[HISS] monoclinic NbVSb4(010) surface in Cm, 5.4 Å thick film: theoretical bandgap = 0.00 eV
[HSE03] Ca3CuIn3Si2 in P-62m, (10-10) surface, 18.7 Å film: theoretical bandgap = 0.00 eV
[HSE06] orthorhombic CaYZn4(100) surface in Immm, 6.6 Å thick film: theoretical bandgap = 0.00 eV
[GGA-PBEsol] hexagonal CmCl3(10-10) surface in P6_3/m, 19.1 Å thick film: theoretical bandgap = 2.44 eV
[HSE06] cubic Ca2Rh(111) surface in Fm-3m, 3.9 Å thick film: theoretical bandgap = 0.00 eV
[GW (G0W0@r2SCAN)] monoclinic Ga2AlP2Sb(010) surface in Cm, 4.0 Å thick film: theoretical bandgap = 3.19 eV
[GGA-PBEsol] trigonal Mg3RhPt2(10-10) surface in P-3m1, 3.8 Å thick film: theoretical bandgap = 0.00 eV
[LDA] monoclinic ZrSnS2Te2 in Pm, 2D form, 1 layer thick: theoretical bandgap = 0.00 eV
[HSE06] monoclinic Mg2IrZn2(001) surface in C2/c, 13.2 Å thick film: theoretical bandgap = 0.00 eV
[HISS] trigonal TiNiAl2 in P3m1: theoretical bandgap = 0.00 eV
[GGA-PBEsol] Y6C2NTe3, (010)-oriented film, ~11 Å slab cut parallel to {11-20} of the hexagonal parent structure, with Se occupying the outermost Te sites: theoretical bandgap = 0.00 eV
[HSE03] tetragonal TaPd9In2 in I4/mmm: theoretical bandgap = 0.00 eV
[rev-vdW-DF2] Hf3ZrSe8 in P1: theoretical bandgap = 0.67 eV
[GGA-PBEsol] rhombohedral Hf3ZrCN2(11-20) surface in R3m, 6.4 Å thick film: theoretical bandgap = 0.00 eV
[HSE12s] trigonal Sn3Sb2Se6(10-11) surface in P-31m, 9.3 Å thick film: theoretical bandgap = 0.57 eV
[HISS] orthorhombic BiAsS3(001) surface in Pnma, 19.5 Å thick film: theoretical bandgap = 1.79 eV
[HSEsol] LaCrAs2, (11-20)-oriented film, thickness ≈ 8 Å, indices referred to the ordered cell, Y substituted for the outermost La: theoretical bandgap = 0.00 eV
[HSE12s] tetragonal HfTi2Si2(100) surface in P4/mbm, 10.3 Å thick film: theoretical bandgap = 0.00 eV
[r²SCAN] LaAu2ZnAl, (100)-oriented film, ~8 Å thick, outermost Al replaced by Ga: theoretical bandgap = 0.00 eV
[r2SCAN+SOC] ScZr5Rh6 in Cmmm, (010) surface, 20.7 Å film: theoretical bandgap = 0.00 eV
[HSEsol] Ca2MoO5 in C2: theoretical bandgap = 4.52 eV
[HSE06] tetragonal FeCo5(110) surface in P4/mmm, 3.5 Å thick film: theoretical bandgap = 0.00 eV
[HSE12] monoclinic Rb2Te5(001) surface in C2/m, 10.2 Å thick film: theoretical bandgap = 1.46 eV
[HSE06] SrNiAl2 in Cmcm: theoretical bandgap = 0.00 eV
[HSE06] orthorhombic Cu2Bi2HfO4SeS in Cmcm: theoretical bandgap = 1.33 eV
[HSE06] CoSiGe in F-43m: theoretical bandgap = 0.00 eV
[HSE06] tetragonal CoPt4(110) surface in I4/m, 8.6 Å thick film: theoretical bandgap = 0.00 eV
[HISS+SOC] AuBi in Fm-3m, (110) surface, 14.4 Å film: theoretical bandgap = 0.00 eV
[HSE12s] monoclinic TiTaO4(001) surface in P2_1/c, 10.1 Å thick film: theoretical bandgap = 2.53 eV
[HSE12] hexagonal CaYRh4Sn2(11-20) surface in P-6m2, 6.7 Å thick film: theoretical bandgap = 0.00 eV
[HSE06] tetragonal BaSr4Ca(110) surface in P4/mmm, 6.7 Å thick film: theoretical bandgap = 0.00 eV
[GGA-PBEsol] tetragonal lithium metagallate (LiGaO2) in I-42d, (110) surface plane, 4.7 Å thick film: theoretical bandgap = 2.55 eV [experiment: bulk LiGaO2 (Pna21): band gap = 5.2 eV]